Relaxed structures from a DFT study of the gas-phase ligand exchange ZrF4 + BCl3 → ZrClF3 + BCl2F

They can include metastable forms and fragments. Learned potentials proposed many of the starting structures.

An intermediate (1 B, 3 Cl, 4 F and 1 Zr atoms, singlet), relaxed in ωB97X-D3(BJ):
9
pbc="F F F"
Zr 0.344 -0.748 -0.91
F -0.321 -0.488 -2.654
F 0.5 -0.176 1.347
F 2.222 -0.754 -1.094
F -0.062 -2.543 -0.493
Cl -1.896 0.058 0.336
B -0.41 0.918 1.161
Cl -0.775 1.869 2.59
Cl 0.398 1.863 -0.281
